DFT results

* neutral F atom interacting with a neutral K atom in vacuum, b = 0 trajectory on the lowest electronic state found, as a function of relative translational energy: scalar-relativistic Hartree-Fock (remark: not checked against measurements) distance of closest approach at 1 eV 1.589 angstrom, distance of closest approach at 3 eV 1.503 angstrom, distance of closest approach at 10 eV 1.311 angstrom, distance of closest approach at 30 eV 1.036 angstrom, distance of closest approach at 100 eV 0.772 angstrom, distance of closest approach at 300 eV 0.576 angstrom
* gaseous PtCl2, name: platinum dichloride: ωB97M-V//ωB97X-D3(BJ) energy change on structural relaxation of the cation after vertical ionization -0.02 eV, energy of the optimised anion relative to the vertically formed anion -0.14 eV
* cluster of 4 Au atoms on the clean β-Si₃N₄(0001) surface, most stable configuration found, no reaction with the surface: r²SCAN+rVV10 (remark: this method missed its lab check; the surface is metastable, as it has a lower form) Eb/n relative to isolated adatoms (positive = attractive) 0.62 eV, E_(N−1) + E1 − EN (adsorbed clusters and isolated adatom) 0.59 eV, energy per metal atom referenced to the bulk phase of the metal 0.42 eV, mean adsorption energy per atom relative to free atoms (positive = exothermic) 3.40 eV, ΔE of fission into supported clusters of size 2 and 2 0.45 eV
* amorphous In₂O₃ containing an H_i defect, 180-atom supercell, sample 5: HSE06 + transition-state theory with r²SCAN prefactors (remark: a learned potential made the glass; the activation energy is too high, to judge by measurements) log10 D (cm²/s) at 100 °C, q = +1 -18.7, log10 D (cm²/s) at 200 °C, q = +1 -15.0, log10 D (cm²/s) at 300 °C, q = +1 -12.5, log10 D (cm²/s) at 400 °C, q = +1 -10.8
* an isolated pair of neutral O and W atoms, lowest electronic state found: scalar-relativistic r²SCAN highest occupied one-electron energy level at an internuclear separation of 0.5 Å -4.81 eV, highest occupied one-electron energy level at an internuclear separation of 0.6 Å -4.56 eV, highest occupied one-electron energy level at an internuclear separation of 0.7 Å -2.97 eV, highest occupied one-electron energy level at an internuclear separation of 0.8 Å -3.49 eV, highest occupied one-electron energy level at an internuclear separation of 0.9 Å -3.38 eV, highest occupied one-electron energy level at an internuclear separation of 1 Å -4.23 eV
* CH2CHCH2 adsorbed on Al-terminated θ-CuAl2(001): r²SCAN+rVV10//rev-vdW-DF2 (remark: the same calculation in rev-vdW-DF2 missed its lab check) ΔEf [CH₄(g)/H₂(g) reference] 2.30 eV
* α-quartz SiO2(0001) with 9.7 geminal silanols per nm², ordered monolayer of the aminosilane C10H17NSi (O-H* + R-SiMe2(NMe2) → O-SiMe2R* + HNMe2, R = phenyl), 2.44 molecules per nm², 2 per cell: BEEF-vdW on rev-vdW-DF2 geometries (remark: this kind of calculation missed its lab check; such changes were mostly too negative) surface-dipole contribution to the work function change on coating (vacuum-level step, no band bending) -0.99 eV
* Si(001)-2x1:H, reaction Si3H8(g) + H* → Si2H5* + SiH4(g) (exchange with a surface group; the molecule's Si atom gives one of its own H atoms to the leaving group, and takes the surface's) at a surface Ge atom next to Si, surface cell area 2.36 nm²: rev-vdW-DF2//r²SCAN+rVV10 (remark: not checked against measurements) ΔE_ads before reaction (negative if bound) -0.44 eV, energy change on going from the separated reactants to the separated products -0.54 eV, reaction energy to the adsorbed product state, referenced to the separated reactants, before desorption -0.74 eV, energy cost of desorbing the gaseous product from the surface 0.20 eV